{"compound": "TaVB4 (tantalum vanadium boride)", "space_group": "No. 191", "method": "r2SCAN+SOC", "volume [Å³ per atom]": 8.4}
{"compound": "SrPbFeTaO6", "space_group": "F-43m", "method": "r2SCAN", "remark": "not the ground state", "formation enthalpy [eV/atom]": -2.47}
{"compound": "LaCuS2 (lanthanum copper sulfide)", "space_group": "No. 113", "method": "optB88-vdW", "formation enthalpy [eV/atom]": -1.56}
{"compound": "MoPt2Se4Te2", "space_group": "C2/m", "method": "r2SCAN+rVV10", "density of electronic states g(E) within roughly 0.2 eV on either side of the Fermi level [states/eV per atom]": 0.275, "spin polarization near the Fermi level [%]": 38.67, "polycrystalline shear modulus in the Voigt-Reuss-Hill approximation [GPa]": 20.23, "polycrystalline Young's modulus (Hill) [GPa]": 52.98, "largest on-site spin moment [μB]": 2.017, "Poisson's ratio from the Hill-averaged bulk and shear moduli": 0.309}
{"compound": "SrAg2Se2 (strontium silver selenide)", "space_group": "No. 139", "method": "PBEsol", "polycrystalline transverse sound velocity [km/s]": 1.703, "Debye temperature from elastic constants [K]": 201.8}
{"compound": "CoCuPd8 intermetallic", "space_group": "No. 65", "method": "PBEsol+DMFT", "theoretical bandgap energy [eV]": 0.00}
{"compound": "gamma TiAl", "method": "r2SCAN", "crystallographic density D_x [g/cm^3]": 3.871, "average nearest-neighbor distance ⟨d_NN⟩ [angstrom]": 2.810, "lattice parameter a [angstrom]": 2.810, "lattice parameter c [angstrom]": 4.066, "average Ti-site bond length (12 nearest neighbors) [angstrom]": 2.832, "expt.": "TiAl (tetragonal P4/mmm): a = 2.826, c = 4.074 Å (phase in multiphase Dy-doped Ti-Al alloy, XRD Rietveld refinement); TiAl (γ, P4/mmm): density = 3.7 g/cm³"}
{"compound": "Pd3MoSe5 (palladium molybdenum selenide)", "space_group": "No. 146", "method": "PBEsol", "density of electronic states g(E) within roughly 0.2 eV on either side of the Fermi level [states/eV per atom]": 0.524, "polycrystalline shear modulus in the Voigt-Reuss-Hill approximation [GPa]": 17.38, "polycrystalline Young's modulus (Hill) [GPa]": 49.14, "C11 [GPa]": 144.8, "C12 [GPa]": 85.57, "C13 [GPa]": 69.61}